Calculated properties

hcp Ru(0001) dosed at random with F to 7.9 atoms/nm² and then annealed, averaged over 2 configurations, surface cell area 101 Å² / r²SCAN / mean Ru-F bond length between added atoms and the substrate 2.20 Å